With vdW-DF2, we obtain for MeOH adsorbed on Ru(0001), with a quarter layer of O in hcp hollows (2×2) (molecular adsorption, coverage 0.99 nm⁻²) (remark: not checked against measurements) an energy of adsorption, negative when adsorption is favorable of -0.82 eV.